P21/c monoclinic phase of Hf0.75Zr0.25O2 with Ga dopants at 12.5% of cation sites and charge-neutralizing O vacancies at 3.12% of sites, zero pressure, one Hf21Zr7Ga4O62 SQS by HSE06 (remark: not checked against measurements) → calculated band gap (counting any defect levels) 5.39 eV
polar o-ZrO2 co-doped on the cation sublattice with Sr (3.12%) and Mo (3.12%), zero pressure, one Zr30SrMoO64 SQS by HSE06 on r2SCAN+rVV10 geometries (remark: not checked against measurements) → calculated band gap (counting any defect levels) 3.13 eV
wurtzite ZnO with Li on 8.33% of the cation sites and Sc on 8.33% of the cation sites, stress-free, one quasi-random Zn40Li4Sc4O48 cell, uniform polarization reversal through the layered hexagonal structure by HSE06 on r2SCAN+rVV10 geometries → calculated band gap (at the transition state) 2.74 eV
1L-Ga2Te3 (α-In2Se3 type), optimized from a polar initial structure, lower metal tetrahedrally and upper metal octahedrally coordinated by PBEsol (remark: not checked against measurements; the polar form is unstable; another form is lower than the polar one) → calculated band gap 0.15 eV
Hf0.5Zr0.5O2:Mg (Pca2₁, 6.25% cation-site substitution, 3.12% of O sites vacant for charge balance), (111) layer biaxially strained by -2%, one Hf15Zr15Mg2O62 quasirandom cell, no configurational averaging by r2SCAN (remark: not checked against measurements) → calculated band gap (counting any defect levels) 4.33 eV
zb-ZnO:Li,In with Li on 25% and In on 25% of cation sites, zero pressure, one Zn24Li12In12O48 SQS by PBEsol (remark: the same calculation in HSE06 missed its lab check) → calculated band gap (counting any defect levels) 0.29 eV
ZrO2:Y (Pca2₁, 12.5% cation-site substitution, 3.12% of O sites vacant for charge balance), coherent with the (001) plane of the polar phase at +2% biaxial strain, in its own most stable orientation, one SQS supercell (Zr28Y4O62) by HSE06 on r2SCAN+rVV10 geometries (remark: not checked against measurements) → calculated band gap (counting any defect levels) 4.98 eV
(Sc, V) co-doped TiO2 in the α-PbO2 structure (1 Sc and 1 V on Ti sites per 16 f.u.), space group P1, fully optimized lattice, most stable atomic arrangement found by HSE06 on r2SCAN+rVV10 geometries (remark: not checked against measurements; the α-PbO2-type cell's phonons weren't tested) → calculated band gap 3.67 eV
Hf0.5Zr0.5O2:Gd (Pca2₁, 12.5% cation-site substitution, 3.12% of O sites vacant for charge balance), (001) thin film, in-plane biaxial strain +2%, one Hf14Zr14Gd4O62 quasirandom supercell, homogeneous ferroelectric switching along the polar/spacer layer-exchange path by HSE06 on r2SCAN+rVV10 geometries (remark: 4f levels left out) → calculated band gap (at the transition state) 5.39 eV
6-layer WSe2 film with stacking AbA BcB CaC BcB AbA BcB, lettered from the bottom, bottom-up stacking notation, uppercase anions by rev-vdW-DF2 (remark: not checked against measurements) → calculated band gap 1.02 eV
Hf0.75Zr0.25O2:Ca (Pca2₁, 3.12% cation-site substitution, 1.56% of O sites vacant for charge balance), zero pressure, one Hf23Zr8CaO63 SQS by r2SCAN (remark: not checked against measurements) → calculated band gap (counting any defect levels) 3.99 eV
ZrO2:Sr (Pca2₁, 6.25% cation-site substitution, 3.12% of O sites vacant for charge balance), coherent with the (001) plane of the polar phase at 0% biaxial strain, in its own most stable orientation, one SQS supercell (Zr30Sr2O62) by HSE06 on r2SCAN+rVV10 geometries (remark: not checked against measurements) → calculated band gap (counting any defect levels) 5.04 eV